At the HSE level, CaGa2Al2 (I4/mmm) (r2SCAN structure) shows a ballistic conductance per area (across the (001) plane) of 0.281 ×10¹⁵ S/m², a ballistic conductance per area (across the (100) plane) of 0.457 ×10¹⁵ S/m², a ballistic conductance per area (across the (110) plane) of 0.465 ×10¹⁵ S/m², a ballistic conductance per area (across the (101) plane) of 0.436 ×10¹⁵ S/m² and a ballistic conductance per area (across the (111) plane) of 0.454 ×10¹⁵ S/m².